1. reaction Ru(Me-amd)2(CO)* → Ru(Me-amd)(CO)* + Me-amd* on Ru(0001), Me-amd: N,N'-dimethylacetamidinate: harmonic transition-state theory on rev-vdW-DF2 (remark: this method missed its lab check on barriers) log10 of the forward rate constant in s⁻¹ (200 °C) 9.5, log10 of the forward rate constant in s⁻¹ (300 °C) 10.5, log10 of the forward rate constant in s⁻¹ (400 °C) 11.1, log10 of the backward rate constant in s⁻¹ (300 °C, per site at unit coverages) 5.0